First-principles data

Sn$_{2}$Mo (P6$_{2}$22, #180)
functional: PET-MAD-S 1.6 (machine-learned potential)
formation energy from the elements: 0.2 eV/atom

GaBiSe$_{2}$Te (R3m, #160)
functional: vdW-DF-C09
remark: doubtful: it includes the strain energy of another functional's geometry
formation energy from the elements: -0.3 eV/atom

Nb$_{2}$Pb$_{4}$O$_{9}$ (P-3m1, #164)
functional: PBE
formation energy from the elements: -1.8 eV/atom

W$_{3}$GeV$_{5}$ (Fmm2, #42)
functional: PBEsol
remark: doubtful: it includes the strain energy of another functional's geometry
formation energy from the elements: 0.0 eV/atom

AuPSn$_{2}$O$_{6}$ (Pmm2, #25)
functional: WC
remark: doubtful: it includes the strain energy of another functional's geometry
formation energy from the elements: -1.0 eV/atom

Al$_{4}$Ni$_{2}$Ta$_{3}$ (C222, #21)
functional: SevenNet-l3i5 (machine-learned potential)
formation energy from the elements: -0.2 eV/atom

GaSBr (Pmmn, #59)
functional: PBE+D3(BJ)
formation energy from the elements: -0.8 eV/atom

ordered Nb$_{0.5}$Ta$_{0.5}$C (P4/mmm, #123)
functional: r2SCAN
formation energy from the elements: -0.7 eV/atom

Sc$_{2}$YN$_{3}$ (C2/m, #12), ordered C2/m structure with 50% unlike-atom pairs
functional: PET-OMAD-S+D3(BJ) (machine-learned potential)
formation energy from the elements: -2.1 eV/atom

Mo$_{3}$WSeTe$_{7}$ (P3m1, #156)
functional: revPBE
remark: doubtful: it includes the strain energy of another functional's geometry
formation energy from the elements: -0.2 eV/atom

cubic SrZrO3 (Pm-3m)
functional: SevenNet-l3i5 (machine-learned potential)
formation energy from the elements: -3.2 eV/atom
experiment: SrZrO3 (Pnma): formation enthalpy -1767.3 kJ/mol, or -3.6634 eV/atom (298 K)

Ag$_{2}$K$_{2}$SeTe (P4mm, #99)
functional: PBE
formation energy from the elements: -0.7 eV/atom

rhombohedral BN
functional: r2SCAN+rVV10
formation energy from the elements: -1.4 eV/atom
experiment: formation enthalpy -247.6 kJ/mol, or -1.283 eV/atom (r-BN (rhombohedral), 298 K, derived from measured w-BN to r-BN transformation enthalpy, transformation enthalpy calorimetry)

HfSnS2Se2, sheet
functional: PET-MAD-S 1.6 (machine-learned potential)
formation energy from the elements: -1.0 eV/atom

Ge$_{3}$C (P-4m2, #115)
functional: PBE
formation energy from the elements: 0.5 eV/atom

Ti$_{3}$Ge$_{2}$Si (P6$_{3}$/mmc, #194)
functional: AM05
remark: doubtful: it includes the strain energy of another functional's geometry
formation energy from the elements: -0.5 eV/atom

Pd$_{3}$PbSe$_{4}$ (Pmmm, #47)
functional: LDA
formation energy from the elements: -0.2 eV/atom

tetragonal Ru$_{2}$Si$_{3}$
functional: PBE
remark: doubtful: it includes the strain energy of another functional's geometry
formation energy from the elements: -0.6 eV/atom

ZnSn$_{2}$CdO$_{4}$ (Imm2, #44)
functional: r2SCAN+rVV10
remark: doubtful: it includes the strain energy of another functional's geometry
formation energy from the elements: -1.3 eV/atom

AgCuCl$_{2}$ (P4/mmm, #123)
functional: LDA
remark: doubtful: it includes the strain energy of another functional's geometry
formation energy from the elements: -0.4 eV/atom

Al4Se3S, sheet
functional: r2SCAN
formation energy from the elements: -0.9 eV/atom

KLiH2O2 (P-4m2)
functional: PBEsol
formation energy from the elements: -1.3 eV/atom

Mo$_{3}$S$_{5}$Se, two-dimensional crystal
functional: PBEsol
formation energy from the elements: -0.9 eV/atom

TiSiC$_{2}$ (P3m1, #156), ordered P3m1 structure with 12% unlike-atom pairs
functional: rev-vdW-DF2
remark: doubtful: it includes the strain energy of another functional's geometry
formation energy from the elements: -0.2 eV/atom